crystal	space group	functional	ab-plane effective electron mass [m_e]	electron effective mass along the c axis [m_e]
CsSbO3	R-3	r2SCAN meta-GGA	0.39	0.68